DFT results

compound	symmetry	system	functional	remark	surface energy [J/m2]
tetragonal Br6 Se1 Tl2	I4/m	(101) surface plane, thickness t = 5.9 Å	r²SCAN	-	0.07
monoclinic Mo1 Si4 Ti1	C2/m	(110) surface plane, thickness t = 10.1 Å	PET-OMAD-S (machine-learned potential)	-	1.76
orthorhombic Ag1 Al3	Pmmn	(100) surface plane, thickness t = 8.7 Å	PBEsol	-	1.09
tetragonal As2 Nb5 Si1	I4/mcm	(100) surface plane, thickness t = 10.0 Å	r²SCAN+SOC	doubtful: it includes the strain energy of another functional's geometry	1.91
monoclinic Se3 Ti2	P2₁/m	(010) surface plane, thickness t = 8.8 Å	r²SCAN	-	0.73
monoclinic Al1 Mg3 Zn1	C2/m	(110) surface plane, thickness t = 8.4 Å	PBEsol	-	0.81
tetragonal Ag4 Al1	I4/m	(101) surface plane, thickness t = 10.2 Å	HSE06	doubtful: it includes the strain energy of another functional's geometry	1.02
cubic Ag3 Pt1	Pm3̄m	(311) surface plane, thickness t = 7.3 Å	HSE03	doubtful: it includes the strain energy of another functional's geometry	1.14
tetragonal Bi1 Co1 La3	I4/mcm	(100) surface plane, thickness t = 7.4 Å	WC	doubtful: it includes the strain energy of another functional's geometry	0.97
ZrTi2SiO8	Cmmm	(010) surface, 9.7 Å film	HISS	doubtful: it includes the strain energy of another functional's geometry	0.87
rhombohedral Pd4 Sn1 Y2	R3̄m	(101̄1) surface plane, thickness t = 3.9 Å	r²SCAN	-	1.42
monoclinic disodium cyanamide	C2/m	(100) surface plane, thickness t = 11.8 Å	LDA	doubtful: it includes the strain energy of another functional's geometry	0.73
monoclinic Ni2 Si4 Zr3	C2/m	(010) surface plane, thickness t = 7.8 Å	PBEsol	-	2.15
cubic Al1 Cu1 Pt1	F4̄3m	(110) surface plane, thickness t = 4.1 Å	vdW-DF3-opt1	doubtful: it includes the strain energy of another functional's geometry	1.41
orthorhombic Cd1 Ra1 Sb2 Sr1	Cmc2₁	(110) surface plane, thickness t = 9.4 Å	r²SCAN	-	0.70
orthorhombic Cd1 Mg1 S2	Pmmn	(010) surface plane, thickness t = 10.6 Å	r²SCAN	-	0.44
Sc3BiTe2	Immm	(001) surface, 12.4 Å film	PET-OMat-S (machine-learned potential)	-	0.57
orthorhombic As1 Cr1 Te1	Pca2₁	(100) surface plane, thickness t = 9.4 Å	HSE06	-	0.69
PdNi3	R-3m	(11-20) surface, 7.7 Å film	PET-OMat-S (machine-learned potential)	-	1.92
tetragonal Fr2 I4 Sn1	I4/mmm	(001) surface plane, thickness t = 9.6 Å	HSE06	-	0.06
Nb4SbSe8	F-43m	(001) surface, 10.6 Å film	vdW-DF2	doubtful: it includes the strain energy of another functional's geometry	0.22
rhombohedral Dy1 O2 Rb1	R3̄m	(112̄0) surface plane, thickness t = 6.9 Å	PBEsol	-	0.87
tetragonal Ca1 Ge2 Ni1 Ru1	I4̄m2	(100) surface plane, thickness t = 8.0 Å	vdW-DF3-opt2	doubtful: it includes the strain energy of another functional's geometry	1.61
tetragonal Ir1 Ni1	I4₁/amd	(100) surface plane, thickness t = 5.4 Å	PET-OMat-S (machine-learned potential)	-	2.64
trigonal Cd1 Pb2 S1 Te2	P3̄m1	(112̄0) surface plane, thickness t = 8.7 Å	HSE06	-	0.13
orthorhombic Cd1 S2 Se3 Zn4	Imm2	(100) surface plane, thickness t = 7.9 Å	optPBE-vdW	doubtful: it includes the strain energy of another functional's geometry	0.46
tetragonal Au1 Cu8	I4/mmm	(110) surface plane, thickness t = 10.9 Å	PBEsol	-	1.91
BaTa2O6	P-31m	(11-20) surface, 5.3 Å film	BLYP	doubtful: it includes the strain energy of another functional's geometry	0.53
monoclinic Cu₂SiS₃	-	(010) surface plane, thickness t = 11.0 Å	MACE-MPA-0 (machine-learned potential)	-	0.42
CoPt3Ni2	Cmmm	(010) surface, 17.0 Å film	PET-OMat-S (machine-learned potential)	-	2.18
BeZnTe2	I-42d	(110) surface, 4.1 Å film	PBEsol	-	0.34
tetragonal C3 Hf3 N2 Nb2	I4/mmm	(110) surface plane, thickness t = 9.0 Å	LDA	doubtful: it includes the strain energy of another functional's geometry	1.99